First-principles data

Task: estimate the r2SCAN on HSE06 geometries result for an yttrium dopant on a hafnium site in o-hafnium(IV) oxide (Pca2_1) (charge +1, spin 1, about C1 symmetry, nucleus: Y with 7 O at 2.14 to 2.41 Å, part of the defect, 4.63 Å from the atom with the most spin) (remark: a lower, rearranged state exists; the defect's images may have set the spin's place; the electron may be partly the host's own).
Answer: spin density integrated over the atom's Voronoi cell 0.002 electrons